DFT results

crystal  symmetry  case  functional  remark  result  expt.
ordered Ga0.4Al0.6P0.6As0.4  Imm2, No. 44  -  DFT-PBE  -  calculated largest gap near E_F 1.516 eV; calculated ε(lowest unoccupied) − ε(highest occupied) 1.516 eV  -
TiSiC2  Cm, No. 8  P_C (site 3 of 10), 1 in 20  DFT-PBE  -  total magnetization of the cell 1 μ_B; highest spin magnetic moment among all atomic sites 0.101 μ_B  -
LaPt3Si  Pm  neutral Si vacancy, 30-atom cell, from the pure elements  DFT (r2SCAN)  -  ΔE_f 2.5 eV  -
Ir5CoAl6  Cmmm, No. 65  (0 1 0) surface, 12.7 Å film  DFT-PBE  -  E_vac − E_F 5.0 eV  -
Ga6TeSe5  -  V_Ga^× (next to 1 Ga, 2 Se and 1 Te) in a sheet, 36-atom cell  DFT-PBEsol  -  total magnetization of the cell 1 μ_B; highest spin magnetic moment among all atomic sites 0.126 μ_B  -
Laves phase Mg2Cu3Si  -  (10-10) surface, 12.9 Å film  DFT (r2SCAN)  -  mean NN distance 2.534 Å; film thickness (nucleus to nucleus) 11.52 Å; minimum atomic pair distance r_min 2.354 Å  -
Sc2AlN3  P21/m, No. 11  -  r2SCAN+D3(BJ)-ATM  doubtful  conduction-band effective mass 0.33 m₀  -
2H-WS2  P63/mmc  As substituting for S, under +3% of biaxial strain in the (0001) plane, 1 in 16  optB88-vdW  doubtful: it includes the strain energy of another functional's geometry  substitution energy 2.2 eV  -
omega-Ti  -  (10-10) surface, 10.6 Å film  SevenNet-l3i5 (machine-learned potential)  -  E_surf 1.6 J/m2  Ti (phase not stated): mean surface energy 1.69 J/m² (at melting point)
α-ScHO2  -  (0 1 0) surface, 4.9 Å film  DFT-PBE  -  E_surf 1.4 J/m2  -
Sb2Te3  Immm, No. 71  (1 0 0) surface, 8.6 Å film  DFT-PBE  doubtful: it includes the strain energy of another functional's geometry  E_surf 0.2 J/m2  -
AgCd  P-6m2, No. 187  (11-20) surface, 10.5 Å film  DFT-PBEsol  -  E_vac − E_F 4.3 eV  -